formula  symmetry  case  method  nearest Cl–Ni separation [angstrom]  nearest Cl–Si separation [angstrom]  Cl–vacancy distance (vacancy on the nearest ideal Si site) [angstrom]
NiSi  Pnma, #62  chlorine hopping between interstitial positions, at rest Cl takes a site of Si and pushes that atom out, at the highest saddle for diffusion within the (001) plane, Cl next to 6 Ni and 2 Si, host Si displaced off the lattice sites  r²SCAN  2.18  2.61  0.43